First-principles data

crystal & symmetry & case & measured & functional & remark & result \\
\hline
AgLaMg2 & F-43m & neutral vacancy on the silver sublattice, 64-atom cell, from the pure elements & - & r2SCAN+SOC & doubtful: it includes the strain energy of another functional's geometry & defect formation enthalpy ΔHf 1.42 eV \\
LiNiH3 & Pm-3m & neutral B interstitial, 40-atom cell, from the pure elements & - & r2SCAN & doubtful & defect formation enthalpy ΔHf 2.86 eV \\
CoPS & Pca21 & - & - & PBEsol & without LO-TO splitting & highest-frequency Γ mode without LO–TO splitting 473 cm-1 \\
InRh2Np2(100) surface & P4/mbm & 11.2 Å film & - & PBEsol & - & near-Fermi-level density of states (DOS, window half-width ≈ 0.2 eV) 2.737 states/eV per atom; degree of spin polarisation around EF 76.02 %; maximum local spin moment 3.417 Bohr magnetons \\
PdPt2Fe8Mn & Pm & neutral vacancy on the iron sublattice (site 1 of 5), 24-atom cell, from the pure elements & - & MACE-MPA-0 (machine-learned potential) & not the ground state & defect formation enthalpy ΔHf 1.38 eV \\
SnBa5S6 & C2/m & neutral barium interstitial, 36-atom cell, from the pure elements & - & PBEsol & - & defect formation enthalpy ΔHf -0.25 eV \\
Ga7InPSb7 & Cm & - & - & HSE06 & - & theoretical largest energy gap near the Fermi level 0.746 eV; theoretical energy of the lowest unoccupied state relative to the highest occupied state 0.746 eV \\
TaS2H & R3m & neutral vacancy on the sulfur sublattice (site 2 of 2), 28-atom cell, from the pure elements & - & r2SCAN+D3(BJ) & - & defect formation enthalpy ΔHf 3.00 eV \\
TiZrSe4 & P2/m & - & - & r2SCAN & - & near-Fermi-level density of states (DOS, window half-width ≈ 0.4 eV) 0.178 states/eV per atom \\
Al4Pt2RhRu & P4mm & - & - & AM05 & - & near-Fermi-level density of states (DOS, window half-width ≈ 0.4 eV) 0.293 states/eV per atom \\
Hg4Mg2Se3Te3 & P1 & - & - & r2SCAN50 & - & theoretical largest energy gap near the Fermi level 2.809 eV; theoretical energy of the lowest unoccupied state relative to the highest occupied state 2.809 eV \\
Bi2BaO4 & C2/m & - & - & HSE06+D3(BJ) & - & theoretical band gap 3.75 eV \\
chalcopyrite CdSnP2 & I-42d & - & band gap 1.14 eV & PBEsol+D3 & - & theoretical band gap 0.47 eV \\
BiInS2 & - & film with its surfaces parallel to the (100) planes, about 12 Å thick (on the ordered crystal's own axes) & - & PBEsol & - & near-Fermi-level density of states (DOS, window half-width ≈ 0.2 eV) 0.121 states/eV per atom \\
IrHf3 & Pm-3n & - & - & r2SCAN-L & - & near-Fermi-level density of states (DOS, window half-width ≈ 0.4 eV) 1.105 states/eV per atom \\
TiCaN2(100) surface & Pmmn & 7.2 Å film & - & optB88-vdW & - & theoretical minimum direct band gap 1.844 eV \\
Cr5W & P-1 & - & - & r2SCAN & - & K0 281 GPa \\
CaSe2O5 & C2/c & (001) surface, 10.7 Å film & - & BEEF-vdW & - & theoretical minimum direct band gap 3.705 eV \\
GaPdO2(11-20) surface & R-3m & 8.8 Å film & - & LDA & doubtful: it includes the strain energy of another functional's geometry & specific surface energy 1.55 J m⁻² \\
V2PdS2Se4 & C2/m & two-dimensional crystal, 1 layer & - & r2SCAN+SOC & - & theoretical band gap 0.00 eV \\
Cd2Zn2S3Se & R3m & - & - & r2SCAN+D4 & - & mean atomic volume 22.9 Å3/atom \\
Ga8P7As & P3m1 & neutral vacancy on the phosphorus sublattice (site 6 of 7), 48-atom cell & - & r2SCAN & - & average outward breathing displacement of the defect's nearest neighbours -0.195 Å; largest host-atom relaxation distance 0.291 Å \\
FeCuSe2 & P-42m & cadmium dopant on a copper site (6-fold site), 1 in 8 & - & PBEsol & - & near-Fermi-level density of states (DOS, window half-width ≈ 0.4 eV) 0.504 states/eV per atom; net spin magnetisation per cell 0.000 Bohr magnetons; maximum local spin moment 2.853 Bohr magnetons \\
tetragonal Cr2B & - & copper dopant on a chromium site, 1 in 16 & - & PBEsol & - & substitution energy E_sub 1.49 eV \\
Ta2Nb4C3 & Cm & W substituting for Nb (site 4 of 4), 1 in 12 & - & HSE03 & - & near-Fermi-level density of states (DOS, window half-width ≈ 0.4 eV) 0.274 states/eV per atom \\
Ta3HfC4 & Cmmm & neutral vacancy on the tantalum sublattice (site 1 of 2), 32-atom cell, from the pure elements & - & PBEsol & - & defect formation enthalpy ΔHf 5.11 eV \\
PdCu6 & R-3m & neutral Pd-on-Cu antisite (site 3 of 3), 28-atom cell, Cu-rich & - & r2SCAN & - & defect formation enthalpy ΔHf -0.25 eV \\
3R-MoS2 & R3m & rhodium dopant on a molybdenum site, 7.69% Rh & - & HSE06+D3(BJ) & - & theoretical largest energy gap near the Fermi level 0.841 eV; theoretical energy of the lowest unoccupied state relative to the highest occupied state 0.841 eV; net spin magnetisation per cell 3 Bohr magnetons; maximum local spin moment 0.552 Bohr magnetons \\
CuPt4Y2Ge3 & P-4m2 & neutral vacancy on the platinum sublattice (site 2 of 3), 30-atom cell & - & PBEsol & - & near-Fermi-level density of states (DOS, window half-width ≈ 0.4 eV) 0.530 states/eV per atom \\
Ga4MnTi & P4/mmm & - & - & r2SCAN+rVV10 & - & near-Fermi-level density of states (DOS, window half-width ≈ 0.4 eV) 0.274 states/eV per atom \\
YBr3 & - & two-dimensional crystal & - & r2SCAN & - & unit cell dimension a 7.179 Å; distance between the outermost atomic planes 3.199 Å \\
Hf3Co2CuAu2 & Ama2 & - & - & HSE06 & - & near-Fermi-level density of states (DOS, window half-width ≈ 0.4 eV) 0.457 states/eV per atom \\